Computed values

[r²SCAN] AsGa₄PSb₂ [Amm2], Pᵢ×, supercell of 32 atoms: total magnetic moment per cell = 1 μB, max. atomic spin moment ms = 0.225 μB
[HSE12] B₂Fe₄MnP [Fmmm], Se_P, 1-in-4 replacement: total magnetic moment per cell = 52.7 μB, max. atomic spin moment ms = 3.181 μB
[r²SCAN] Mg14CrGa [P-6m2], neutral Ga interstitial, 32-atom cell (remark: doubtful): total magnetic moment per cell = 8.521 μB
[SCAN+rVV10] chalcopyrite AgInS2 [I-42d], Rh substituting for Ag, 12.5% Rh: total magnetic moment per cell = 2.074 μB, max. atomic spin moment ms = 1.394 μB
[PBEsol] Pb₇S₃SeTe₃ [Cm], Pb_S× (site 3 of 3), supercell of 42 atoms (remark: doubtful: the moment doesn't fit the electron count, so bands are partly filled on this k-mesh): total magnetic moment per cell = 0.882 μB, max. atomic spin moment ms = 0.162 μB
[HISS] Te₆V₂Zr, P_Te (next to 2 V and 1 Zr) in a sheet, 1-in-18 replacement (remark: doubtful): total magnetic moment per cell = 8.732 μB
[HISS] CuZnCr4S8 [I-4m2], neutral Cr vacancy, 28-atom cell: total magnetic moment per cell = 16.01 μB, max. atomic spin moment ms = 2.995 μB
[r²SCAN+rVV10] CsS₂Sc [R3̄m], Scᵢ×, supercell of 28 atoms (remark: doubtful: the moment doesn't fit the electron count, so bands are partly filled on this k-mesh): total magnetic moment per cell = 2.263 μB, max. atomic spin moment ms = 0.459 μB